bare β-Si3N4(10-10), surface N atom (bonded to H and 2 Si; 0.1 Å below the adsorbate-free surface's top heavy atom) beside reacted HBr (split into Br (on Si) and H (on N)), coverage 0.76 per nm² by PBEsol ΔSCF on r2SCAN+rVV10 geometries (remark: its lab check passed, but had no case like this; other products may be lower) → N 1s BE (vs. E_vac of the adsorbate-free surface, one-point calibration to experiment) 403.48 eV, ΔE_B(N 1s) relative to the substrate line -0.18 eV
free-standing (1̄11) slab of monoclinic (P21/c) Hf₀.₅Zr₀.₅O₂ with 6 cation layers, Hf/Zr in alternate layers, double-sided adsorption, 2 H₂O per side, cell area 44 Å² by r2SCAN+rVV10 (remark: not checked against measurements; sensitive to the arrangement of H; the k-mesh can miss a band edge) → electron affinity from the bulk band edge for the surface with the higher vacuum level 2.33 eV, depth of the bulk conduction band minimum below vacuum on the lower-vacuum-level side 2.29 eV
4H-SiC in P63mc, Cl on C's site next to Ti on Si's site, 4H polytype, charge 0, spin 1/2, on the quasi-cubic site of C and the quasi-cubic site of Si, about Cs symmetry, nucleus: Si with 4 C at 1.84 to 1.94 Å, 2.7 Å from the atom with the most spin, mean of 2 alike by r2SCAN on HSE06 geometries (remark: the ground state is unsure) → ∫(ρ↑ − ρ↓) dV over the atom's Voronoi cell 0.020 electrons
the gas-phase ligand exchange MoOCl4 + Al(N(CH3)2)3 → MoO(N(CH3)2)Cl3 + Al(N(CH3)2)2Cl by PW6B95-D3(BJ)//ωB97X-D3(BJ) (remark: not checked against measurements) → Δ_rH(298 K) -121.0 kJ/mol
amorphous In-Zn oxide (In:Zn = 1:3), Zn atom (with a share of the trapped electrons; neighbours O at 1.97, 2.00 and 2.09 Å; nearest metal Zn at 2.57 Å; 1.78 Å from the defect) at an O vacancy (charge 0; the missing O was bonded to 1 In and 3 Zn; nearest metals Zn at 1.6 Å, Zn at 1.8 Å, Zn at 1.8 Å, In at 2.6 Å and Zn at 3.1 Å) by LAK ΔSCF on r2SCAN geometries (remark: not checked against measurements; a learned potential made the glass) → XPS chemical shift ΔE_b of the Zn 2p level relative to its mean in the defect-free film -0.35 eV
amorphous In-Zn oxide (In:Zn = 1:1), O atom (neighbours Zn at 2.03 Å (which has 4 O), In at 2.18 Å (4 O), In at 2.42 Å (5 O), In at 2.42 Å (6 O); 2.07 Å from the defect) at an O vacancy (charge +2; the missing O was bonded to 1 In and 2 Zn; nearest metals Zn at 2.0 Å, Zn at 2.1 Å, In at 2.2 Å, Zn at 3.4 Å and Zn at 3.6 Å), 1 eV broadening, energy scale calibrated to ZnO's measured peak by r2SCAN with half a core hole (remark: not checked against measurements; a learned potential made the glass) → σ_peak (O K-edge absorption, 1st of 3 peaks) 0.93 Mb, X-ray absorption cross-section σ at the 2nd of 3 O K-edge peaks 0.86 Mb, peak absorption cross section σ_peak at the oxygen K edge (3rd peak out of 3) 0.77 Mb
(Ca, Ti)-codoped w-AlN with Ca on 16.7% and Ti on 16.7% of cation sites, (0001) epitaxial film, +2% biaxial strain, alloy modeled by one Al₃₂Ca₈Ti₈N₄₈ SQS, polarization reversal of 48 formula units along the lowest path found without constraints by HSE06 on r2SCAN+rVV10 geometries (remark: not checked against measurements) → barrier height for polarization switching 40.7 meV per formula unit
product complex of the gas-phase protolysis Ni(CH2CHCH2)Cp + PH3 → Ni(CH2CHCH2)(PH2) + CpH, calculated as a singlet by ωB97M-V//ωB97X-D3(BJ) (remark: not checked against measurements) → enthalpy relative to the separated reactants at 298 K 30.3 kJ/mol
amorphous In₂O₃ (a-In₂O₃), In atom (bonded to 6 O at 2.02 to 2.49 Å), quenched, defect-free, sample ID 6 by r2SCAN with semicore states (remark: such values missed their lab check, which had only other elements; a learned potential made the glass) → nuclear quadrupole interaction constant C_Q(¹¹⁵In) -326 MHz
OH-covered a-SiO₂ with 4.1 OH sites per nm², reaction O-H* + O-Sn(iPr)(NMe2)2* → (O)2Sn(iPr)(NMe2)* + HNMe2 (later ligand exchange; following O-H* + Sn(iPr)(NMe2)3 → O-Sn(iPr)(NMe2)2* + HNMe2; the grafted Sn is bonded to one O of the surface), 1.45 nm² supercell by r2SCAN+rVV10 (remark: one patch of a glass that a learned potential made) → saddle-point distance R(H···N) of the bond formed in the reaction 1.06 angstrom, saddle-point distance R(Sn···O) of the bond formed in the reaction 2.89 angstrom, TS bond length of the scissile O-H bond 1.62 angstrom, TS bond length of the scissile Sn-N bond 2.18 angstrom
Si₂CN₄ in Aea2, In_C by r2SCAN with HSE06 band edges (remark: the carriers may be the host's own; a charge may not be stable; a further charge may be stable; this method missed its lab check) → q_min (lowest stable charge state) -3 e
amorphous ternary oxide containing indium and gallium in a mole ratio of 1 to 2, O atom (bonded to 2 In and 1 Ga; 2.11 Å from the defect) at an O vacancy (charge +2; the missing O was bonded to 1 In and 2 Ga; nearest metals In at 2.1 Å, Ga at 2.2 Å, Ga at 2.4 Å, Ga at 3.0 Å and Ga at 3.7 Å) by HSE06 on r2SCAN geometries (remark: such values missed their lab check; a learned potential made the glass; includes a lasting rearrangement of the glass) → NQCC C_Q for ¹⁷O 5.75 MHz